Calculated properties

bare θ-TaN(0001), ending in Ta, surface Ta atom (bonded to H and 3 N, and to O of the adsorbate; level with the adsorbate-free surface's top heavy atom; one of 2 alike) beside reacted MeOH (split into CH3O (on Ta) and H (on Ta)), coverage 1.12 per nm² | RPBE ΔSCF on r2SCAN+rVV10 geometries (remark: its lab check passed, but had no case like this; the surface is metastable, as it has a lower form; its calibration, in a metal, may not carry over; other products may be lower) | Ta 4f7/2 core-level binding energy relative to E$_{F}$ (calibrated against one experimental peak): 22.99 eV
hydroxylated m-ZrO$_{2}$(-111) at a bridging OH coverage of 4.5 nm⁻², Ta atom (bonded to 5 Cl, and to O of the surface) of intact adsorbed TaCl5, 0.75 nm⁻² coverage | HSE06 ΔSCF on r2SCAN+rVV10 geometries (remark: its lab check passed, but had no case like this; its calibration, in a metal, may not carry over; a bond of the surface opens; less sure for a transition metal in a compound) | Ta 4f7/2 binding energy (referenced to the vacuum level of the adsorbate-free surface, calibrated to one measured line): 31.33 eV
bare monoclinic HfO2(001), Ta atom (in Cl4Ta; bonded to 4 Cl, and to 2 O of the surface) of reacted TaCl5 (split into Cl4Ta (on Hf and O) and Cl (on Hf)), coverage 0.95 per nm² | HSE06 ΔSCF on r2SCAN+rVV10 geometries (remark: its lab check passed, but had no case like this; the surface is metastable, as it has a lower form; its calibration, in a metal, may not carry over; other products may be lower; less sure for a transition metal in a compound) | Ta 4f7/2 binding energy (referenced to the vacuum level of the adsorbate-free surface, calibrated to one measured line): 32.37 eV
bare (110)-oriented tantalum surface, surface Ta atom (bonded to H and 10 Ta, and to N and Si of the adsorbate; 0.2 Å above the adsorbate-free surface's top heavy atom) beside reacted trisilylamine (split into H3NSi3 (on Ta) and 6 × H (on Ta)), 0.81 nm⁻² coverage | PBEsol ΔSCF on r2SCAN+rVV10 geometries (remark: its lab check passed, but had no case like this; other products may be lower) | Ta 4f7/2 core-level binding energy relative to E$_{F}$ (calibrated against one experimental peak): 22.43 eV | Ta 4f7/2 binding energy shift relative to the substrate peak: 0.86 eV
fluorinated hexagonal (wurtzite) ZnO(10-10) with a surface F density of 11.9 nm⁻², Ta atom (in Cl4Ta; bonded to 4 Cl, and to O and F of the surface) of reacted TaCl5 (split into Cl4Ta (on F, O and Zn) and Cl (on Zn)), 0.75 nm⁻² coverage | HSE06 ΔSCF on r2SCAN+rVV10 geometries (remark: its lab check passed, but had no case like this; the surface is metastable, as it has a lower form; its calibration, in a metal, may not carry over; other products may be lower; less sure, as electrons probably drifted into a level that the hole pulls down; functionals disagree widely; less sure for a transition metal in a compound) | Ta 4f7/2 binding energy (referenced to the vacuum level of the adsorbate-free surface, calibrated to one measured line): 34.16 eV
SiO$_{2}$(101) (α-cristobalite, single SiOH: 4.9 nm⁻²), Ta atom (bonded to 5 Br, and to O of the surface) of intact adsorbed TaBr5, 0.61 nm⁻² coverage | PBEsol ΔSCF on r2SCAN+rVV10 geometries (remark: its lab check passed, but had no case like this; its calibration, in a metal, may not carry over; less sure for a transition metal in a compound) | Ta 4f7/2 binding energy (referenced to the vacuum level of the adsorbate-free surface, calibrated to one measured line): 31.72 eV
(100)-oriented Si$_{0.5}$Ge$_{0.5}$ in the 2×1 dimer reconstruction with one chemisorbed H at every dimer atom, Ta atom (bonded to H and 5 Cl) of intact adsorbed TaCl5, 0.82 nm⁻² coverage | r2SCAN ΔSCF on r2SCAN+rVV10 geometries (remark: its lab check passed, but had no case like this; one random arrangement of the alloy; its calibration, in a metal, may not carry over; less sure, as electrons probably drifted into a level that the hole pulls down; less sure for a transition metal in a compound) | Ta 4f7/2 binding energy (referenced to the vacuum level of the adsorbate-free surface, calibrated to one measured line): 31.50 eV